DFT results

amorphous InGaZnO4 with 6.9 OH per nm², those unreacted O-H bonds that were held in place (4 per cell) around the step O-H* + O-ZnEt* → (O)2Zn* + C2H6 (earlier: ZnEt2 binds at O-H and loses Et as C2H6), 1.2 nm² cell
functional: finite-field PBEsol
remark: not checked against measurements; one small patch, and a learned potential made the glass; the product may have lower forms; each bond is taken as a local mode
total infrared stretching intensity after the reaction step, polarised perpendicular to the surface: 44 km/mol

amorphous Al<sub>2</sub>O<sub>3</sub> surface carrying 7.2 × 10¹⁴ OH/cm², those unreacted O-H bonds that were held in place (3 per cell) around the step O-H* + HfCl4 → O-HfCl3* + HCl, 1.1 nm² supercell
functional: finite-field PBEsol
remark: not checked against measurements; one small patch, and a learned potential made the glass; other bonds also changed, which the equation doesn't show; each bond is taken as a local mode
combined infrared band strength of their stretches prior to the step, for polarisation normal to the surface: 88 km/mol

amorphous SiO<sub>2</sub> surface carrying 4.1 × 10¹⁴ OH/cm², those unreacted O-H bonds that were held in place (3 per cell) around the step O-H* + Si(nPr)(OMe)3 → O-Si(nPr)(OMe)2* + MeOH, 1.5 nm² supercell
functional: finite-field PBEsol
remark: not checked against measurements; one small patch, and a learned potential made the glass; another conformer than in r2SCAN+rVV10; the product may have lower forms; each bond is taken as a local mode
total infrared stretching intensity after the reaction step, polarised perpendicular to the surface: 24 km/mol

Si(100)-(2×1)-H phase with all dimers doubly occupied as H–Si–Si–H, those unreacted Si-H bonds that were held in place (6 per cell) around the step Si-H* + SiMe3Cl → Si-SiMe3* + HCl, 1.2 nm² supercell
functional: finite-field PBEsol
remark: not checked against measurements; each bond is taken as a local mode
combined infrared band strength of their stretches prior to the step, for polarisation normal to the surface: 82 km/mol